Calculated properties

formula, space group, case, functional, remark, result
O vacancy near the interface of nitrided SiO2 on 4H-SiC(11-20), -, "at a depth of 0.6 Å in amorphous SiO2 from interface 1, 2-fold coordinated by Si", DFT-HSE06, one site in one model; one charge is only metastable; this method missed its lab check; includes rebonding, vertical level above valence band of 4H-SiC (charge -1 to 0) 1.77 eV; relaxation energy after the vertical transition (charge -1 to 0) 3.02 eV; mass-weighted displacement ΔQ between the charge states (0/-1) 6.7 amu^½ Å
3C-carborundum, -, "substitutional Nb impurity at the C site, net charge +1, off-centre Nb in the optimised geometry", PBEsol (partly with r2SCAN force constants) + T-matrix, "not checked against measurements; the defect's scattering is probably a little low; a charged defect's resonance can depend on the cell's size; from a small supercell, whose images affect the defect strongly", "lowest resonant phonon-scattering frequency (sharp or broad, from the scattering phase shifts) 3.8 THz"
amorphous InGaZnO4 quenched at 270 K/ps, -, metal atom (of those within 4 Å) whose 1s level changes most at interstitial H (charge +1), HSE06 on r2SCAN geometries, "such values missed their lab check, which had only other elements; a learned potential made the glass; most sites include a lasting rearrangement of the glass", size of the quadrupole coupling C_Q of ¹¹⁵In (mean over 9 sites where that is In) 233 MHz; size of the quadrupole coupling C_Q of ¹¹⁵In (lowest of 9 sites where that is In) 93 MHz; size of the quadrupole coupling C_Q of ¹¹⁵In (highest of 9 sites where that is In) 336 MHz; scatter (1σ) of the size of the quadrupole coupling C_Q of ¹¹⁵In (over 9 sites where that is In) 83 MHz; size of the quadrupole coupling C_Q of ¹¹⁵In (mean over the 4 sites where it's bonded to 5 O) 204 MHz
gas-phase formation of ScBrI2 and HBr from ScBr2I and HI by protonolysis, -, -, ωB97X-D3(BJ), -, Sc-Br distance (reacting bond in the first reactant) 2.41 Å; Sc-Br Mayer bond order (reacting bond in the first reactant) 1.12; Hirshfeld charge on the Sc in the first reactant 0.55 e; H-I distance (reacting bond in the second reactant) 1.61 Å; H-I Mayer bond order (reacting bond in the second reactant) 0.99
amorphous indium-gallium oxide (1:2 In:Ga), -, "O atom (bonded to 1 In and 2 Ga; 3.61 Å from the defect) at interstitial H (charge +1; as a hydroxyl; nearest metals Ga at 2.3 Å, Ga at 2.4 Å, In at 2.8 Å, Ga at 3.0 Å and Ga at 3.0 Å)", DFT-r2SCAN, "not checked against measurements; a learned potential made the glass; without the cell's charged background, about 0.2 eV higher per unit of positive charge; with the core hole its sign may differ", initial-state O 1s binding-energy shift (relative to its element's mean in the defect-free film) -0.06 eV; initial-state O 1s binding-energy shift (relative to the same atom without the defect) 0.06 eV
alpha-aluminum(III) oxide, No. 167, "C–Cl defect pair (C_Al–Cl_O), energetically preferred configuration in each charge state", DFT-HSE06, not checked against measurements, "relaxation volume (charge +1, Fermi level at the valence band top) 10.6 Å³; relaxation volume (charge +1, Fermi level at the conduction band bottom) 18.8 Å³"
α-cristobalite SiO2(101) with 4.9 single silanols per nm², -, "etch step (*O)TiF3 + HF(g) + H2O(g) → *OH + H2O(g) + TiF4(g) (HF breaking the last Ti-O back bond, with H2O as the proton's relay; once the site has reacted with 2 HF; Ti in place of the reacting Si atom; the site also has a dative bond to *OH), 1.63 nm² cell", r2SCAN+rVV10, this method missed its lab check on barriers; a higher saddle may lie on the way; the saddle covers only a later part of the step, activation barrier (from the adsorbed state) 0.66 eV
CH3CH2I* → C2H5* + I* on Ru(0001) at a p-cymene precoverage of 0.6 nm⁻², -, "1.59 nm² cell, cymene: p-cymene", rev-vdW-DF2, this method missed its lab check on clean surfaces' barriers; the clean surface's cell may differ in width, "energy of the transition state less that on the clean surface, both relative to the gas 0.40 eV"
amorphous Ga-Zn oxide (Ga:Zn = 2:1), -, "Ga atom (neighbours O at 1.82, 1.85, 1.86 and 1.86 Å; nearest metal Ga at 2.94 Å; 3.04 Å from the defect) at interstitial H (charge +1; as a hydroxyl; nearest metals Zn at 2.4 Å, Zn at 2.5 Å, Ga at 2.6 Å, Zn at 2.7 Å and Ga at 3.0 Å)", LAK on r2SCAN geometries, "such values missed their lab check; a learned potential made the glass; includes a lasting rearrangement of the glass; the sign means little, as η is near 1", quadrupole coupling C_Q of ⁷¹Ga -12.2 MHz; field-gradient asymmetry η 0.98
hexagonal La2O3, P-3m1, "F on O's site next to Zr on La's site, charge 0, on the O site with 6 La at 2.73 Å, atom: Zr with 5 O at 2.06 to 2.25 Å, part of the defect", r2SCAN ΔSCF, "such values missed their lab check, which had only other elements", core-level Zr 3d binding-energy shift (relative to Zr on La's site at charge +1) -1.77 eV; initial-state part of the Zr 3d shift (relative to Zr on La's site at charge +1) -0.95 eV; final-state (screening) part of the Zr 3d shift (relative to Zr on La's site at charge +1) -0.82 eV
"SiH(NMe2)3 adsorbed on fluorinated bixbyite Y2O3(111), with 3.1 bridging F per nm²", -, "molecular adsorbate, areal density 0.52 nm⁻²", r2SCAN+rVV10, -, deformation energy of the surface 1.15 eV; deformation energy of the adsorbate 3.98 eV; interaction energy of the deformed adsorbate and surface -6.54 eV; nonlocal dispersion term of the adsorption energy -0.70 eV
zinc-blende SiGe, F-43m, "Y on Si's site, an ordered alloy, charge 0, spin 1/2, about Cs symmetry, nucleus: Si with 4 Ge at 2.39 to 2.42 Å and 1 Y at 3.33 Å, 2.39 Å from the atom with the most spin", DD-PBE0 on HSE06 geometries, sensitive to the k-mesh, net spin on the atom (in its Voronoi cell) 0.017 electrons
"atomic N adsorbed on fluorinated anatase TiO2(001), with 4.7 terminal F per nm²", -, 0.78 adsorbates per nm², r2SCAN+rVV10, not checked against measurements; the real surface's reconstruction is left out; a bond of the surface opens, adsorption energy (negative if bound) -1.83 eV; adsorption energy (against half a free N2 molecule) 2.97 eV
ordered Hf0.5Zr0.5O2, No. 2, "interstitial Al atom, chemically ordered alloy", DD-RSH-CAM, a lower state may be missing; a charge may not be stable; this method missed its lab check, transition level above valence band (+1/0) 5.85 eV; transition level below conduction band (+1/0) 0.67 eV; transition level above valence band (0/-1) 5.96 eV; transition level below conduction band (0/-1) 0.57 eV
ditungsten nitride (W2N), No. 141, substitutional Ni impurity at the W site, DFT-r2SCAN, not checked against measurements; the host's order may not be its lowest; the ideal crystal is unstable in this method, solution energy (against bulk Ni and bulk W) 0.16 eV
amorphous indium-zinc oxide (2:1 In:Zn), -, "In atom (with a share of the trapped electrons; neighbours O at 2.14, 2.23 and 2.45 Å; H at 1.97 Å; nearest metal In at 3.24 Å; 1.52 Å from the defect) at an O vacancy with one H 3.1 Å away (charge -1; as H on metal; the missing O was bonded to 3 In; the metals nearest to the vacant site are In at 1.5 Å, In at 2.1 Å, In at 2.4 Å, Zn at 2.4 Å and In at 3.6 Å)", DFT-r2SCAN, "not checked against measurements; a learned potential made the glass; it may ionize in a larger cell; metals trap two of the electrons, and in HSE06 such forms are almost never as stable as charge +1; includes a lasting rearrangement of the glass; without the cell's charged background, about 0.2 eV higher per unit of positive charge; with the core hole its sign may differ", initial-state In 1s binding-energy shift (relative to its element's mean in the defect-free film) 0.50 eV; initial-state In 1s binding-energy shift (relative to the same atom without the defect) 0.25 eV
S replacing Co at the Σ9 (221) symmetric tilt grain boundary about [1-10] in fluorite-type CoSi2, -, "on the most open Co site of the GB, 1 solute/1.27 nm²", DFT-r2SCAN, not checked against measurements, segregation energy from a substitutional site in bulk CoSi2 (negative if bound) 0.28 eV
Cl-terminated Ge(001)-(2×1), -, "neutral S atom on Ge's site, 1.28 nm² slab cell", r2SCAN+rVV10, this method missed its lab check; includes a rearrangement of the surface, segregation energy from the ninth atomic layer to the third atomic layer (between the dimer rows) (negative if favourable) -0.25 eV; segregation energy from the ninth atomic layer to the third atomic layer (under a dimer row) (negative if favourable) -0.84 eV
amorphous In-Ga-Zn oxide (In:Ga:Zn = 5:1:3), -, "O atom (bonded to 2 In and 2 Zn; to 3 In and 1 Zn without the defect; 1.59 Å from the defect) at an O vacancy with one H 3.7 Å away (charge +1; as H on metal; the missing O was bonded to 3 In and 1 Zn; the metals nearest to the vacant site are Zn at 1.6 Å, In at 2.1 Å, In at 2.6 Å, Zn at 3.0 Å and In at 3.0 Å)", HSE06 on r2SCAN geometries, such values missed their lab check; a learned potential made the glass, quadrupole coupling C_Q of ¹⁷O 4.40 MHz
"bare diamond(100), with symmetric dimers (2×1)", -, lateral cell area of 1.01 nm², HSE06//r2SCAN+rVV10, r2SCAN+rVV10's magnetism here may be an artefact, highest occupied level of the slab's upper half (relative to vacuum) -6.35 eV; lowest unoccupied level of the slab's upper half (relative to vacuum) -3.80 eV
oxidation of the Si–C bond in Si(OH)2F-CH3 (a cluster model of a low-k organosilicate dielectric) by aqueous H2O2, -, "3 additional explicit water molecules, 1 M etchant, stepwise oxidation", LC-ωPBE-D3(BJ)/SMD//B3LYP-D4, this method missed its lab check, "Gibbs energy barrier at 25 °C (largest rise from the reactants or any minimum reached first) 182.9 kJ/mol; log10 of the Eyring rate per bond in s⁻¹ (25 °C, 1 mol/L of etchant) -19.2"
MoO2Cl2 adsorbed on Mo(321) precovered with 5.4 Al per nm², -, 1.11 nm² cell, RPBE//rev-vdW-DF2, the same calculation in rev-vdW-DF2 missed its lab check on clean surfaces; it may split as it lands; an adsorbed state may be short-lived, change in adsorption energy from the clean surface (positive if weaker) 1.02 eV
single Co_ad on Co-substituted Ta(110) (top-layer Co atomic fraction 0.25), -, -, transition-state theory on RPBE with PBEsol's prefactor, not checked against measurements; it's partly embedded in the top layer; functionals disagree on its spin; the slab's magnetism may be an artefact; the added element's arrangement is assumed, rate per path of hopping in the easiest direction (25 °C) 3.4e-05 s⁻¹; rate per path of hopping in the easiest direction (100 °C) 0.098 s⁻¹; rate per path of hopping in the easiest direction (250 °C) 850 s⁻¹; rate per path of hopping in the easiest direction (400 °C) 130000 s⁻¹
symmetric [1-10] tilt boundary Σ19 (116) with O solute in its core in body-centred cubic W, -, "interstitially segregated, 1.62 solute atoms per square nanometre", PBEsol + Landauer transport, the same calculation in r2SCAN missed its lab check on pure metals' clean boundaries; the functionals differ widely on the added resistance; may not be converged, specific resistance added to the clean boundary's 0 fΩ m²; specific resistance 1.19 fΩ m²; mean electron reflection probability 53.3 %; Landauer conductance per area 0.4484 ×10¹⁵ S/m²